Calculated properties

When P on Si's site near the interface of SiO2 on Si(001) (model 3) (at a depth of 3.4 Å in the Si from interface 1) is calculated with TASK (remark: one site in one model; shallow levels aren't counted), the single stable charge state over the full range of EF in the Si gap is 1 e.